DFT results

Ba4SrAu (space group P21/m), (010) surface, 4.2 Å film; r2SCAN+D3(BJ)-ATM; electron work function: 2.2 eV
TaNbSn (space group I4mm), (100) surface, 3.5 Å film; HISS+SOC; electron work function: 3.6 eV
triclinic Ba₂Sr₂Ca₃ (space group P1̄), (100) slab, thickness t = 7.7 Å; DFT-PBEsol; electron work function: 2.6 eV
orthorhombic WSi₂C₃ (space group Imm2), (010) slab, thickness t = 14.3 Å; BLYP; electron work function: 5.0 eV
Cu3Al4 (space group R-3m), (11-20) surface, 5.6 Å film; DFT-r2SCAN; electron work function: 4.3 eV
trigonal Si₅C₃ (space group P3m1), (112̄0) slab, thickness t = 7.9 Å; HSE03; electron work function: 4.9 eV
tetragonal Ca₄PtAu (space group P4/mmm), (101) slab, thickness t = 16.2 Å; DFT-HSE06; electron work function: 2.7 eV
NbSn (space group Cmcm), (001) surface, 11.1 Å film; DFT-PBEsol; electron work function: 3.8 eV
orthorhombic MnPt₅ (space group Cmmm), (010) slab, thickness t = 11.7 Å; DFT-HSE06 (remark: doubtful); electron work function: 5.5 eV
RhZnSb (space group F-43m), (110) surface, 17.1 Å film; DFT-r2SCAN; electron work function: 4.6 eV
orthorhombic ScZrGa₄ (space group Imm2), (010) slab, thickness t = 13.1 Å; rev-vdW-DF2; electron work function: 4.5 eV
cubic MnRuNiGa (space group F4̄3m), (110) slab, thickness t = 8.3 Å; DFT-PBEsol; electron work function: 4.7 eV
Rh3Ni2CuAl6 (space group C2/m), (001) surface, 18.7 Å film; DFT-r2SCAN; electron work function: 4.9 eV
orthorhombic BaZn₂Al₅ (space group Immm), (100) slab, thickness t = 6.3 Å; GAM; electron work function: 3.6 eV
tetragonal AuAg₂SiSe₄ (space group I4̄2m), (100) slab, thickness t = 14.4 Å; DFT-HSE06; electron work function: 6.1 eV
tetragonal CdIn₂GeAs₄ (space group I4̄2m), (100) slab, thickness t = 15.1 Å; HSEsol; electron work function: 4.0 eV